| Compound | Case | Method | Remark | Energy of the initial state relative to the neutral passivated site alone and H2 in the gas [eV] | Energy of the transition state relative to the neutral passivated site alone and H2 in the gas [eV] | Energy of the final state relative to the neutral passivated site alone and H2 in the gas [eV] |
|---|---|---|---|---|---|---|
| SiO<sub>2</sub> layer on Si(001) | Si dangling bond (backed by three Si, a centre of the Pb family) near the interface, 0.9 Å into the Si from interface 1, total charge 0, reaction: Si-H + H′2 → Si-H′ + HH′ | r2SCAN+rVV10 | one path at one site in one model; the same calculation in HSE06 missed its lab check | 0.00 | 2.64 | 0.15 |